Crystal  Space group  Method  Reflectance at 450 nm [%]  Reflectance at 550 nm [%]  Reflectance at 633 nm [%]  Reflectance at 650 nm [%]
Fe₇Cr  I4/mmm  r2SCAN meta-GGA  56  61  62  62
Ti₄C₂ON  R3̄m  r2SCAN meta-GGA  29  24  39  44
ZnRh₅Y₂B₂  P4/mbm  r2SCAN meta-GGA  46  49  51  51
Al₅Ga₇  C2/m  r2SCAN meta-GGA  95  95  95  95
FeTi₃B₇  Cmcm  r2SCAN meta-GGA  49  52  51  52
Bi₄Ag₄Ba₃  Immm  r2SCAN+rVV10  51  51  48  47
BaPt3In2  P6/mmm  r2SCAN meta-GGA  48  64  69  69
Y2Pd3Pt3  Pmmm  r2SCAN meta-GGA  59  55  49  48
SrPt3P  Cmcm  r2SCAN meta-GGA  50  51  50  50
V4MnRu3  P4/mmm  r2SCAN meta-GGA  58  57  58  58
Li3Rh2Zn  Fddd  r2SCAN meta-GGA  58  58  56  55
Cr₂TaB₆  P6/mmm  r2SCAN meta-GGA  48  48  57  60
IrSnTe₄  C2/m  r2SCAN+rVV10  51  53  53  52
Ca2Pd3CuSb4  P-4m2  r2SCAN meta-GGA  38  26  51  54
InAu₈Ag₂  C2/m  r2SCAN meta-GGA  50  77  85  85
Al₃CaGe  I4mm  r2SCAN meta-GGA  55  57  54  54
Pd2Pt9In  P4/mmm  r2SCAN meta-GGA  65  73  77  77
TaP  I4₁md  r2SCAN meta-GGA  46  47  47  47
PdBa  Cmcm  r2SCAN meta-GGA  39  43  42  42
Al₃IrLa₃Si₂  P6̄2m  r2SCAN meta-GGA  52  52  50  50
Hf3Ni2Si3  Cmcm  r2SCAN meta-GGA  45  47  48  48
Pd7Pt2In3  Fmmm  r2SCAN meta-GGA  57  61  61  61
ZnPdYLa  Amm2  r2SCAN meta-GGA  47  47  60  61
YNi3B2  P6/mmm  r2SCAN meta-GGA  37  52  59  59